First-principles data

Task: estimate the DFT (r2SCAN) result for the Σ5 (310)[001] symmetric tilt coincidence-site-lattice boundary in CsCl-type IrAl with S occupying the Al site (solute on the roomiest Al site, 0.85 nm² of boundary per solute atom) (remark: not checked against measurements).
Answer: segregation energy from a substitutional site in bulk IrAl (negative if bound) -2.19 eV